Calculated properties

C substituting for S in an isolated 2H-MoS2 monolayer biaxially compressed by 2%
functional: rev-vdW-DF2
remark: not checked against measurements
formation energy when neutral (from graphite and α-S): 3.73 eV

Hf on W's site beside O on Se's site in free-standing monolayer 2H-WSe2
functional: rev-vdW-DF2
remark: not checked against measurements
formation energy when neutral (from hcp Hf, O2 gas, bcc W and solid Se): -3.07 eV